{"compound": "VO2(R)", "method": "LDA", "electronic density of states near the Fermi level (within about 0.2 eV) [states/eV per atom]": 0.600, "spin polarization ratio near the Fermi energy [%]": 56.37, "largest on-site spin moment [μ_B]": 0.852}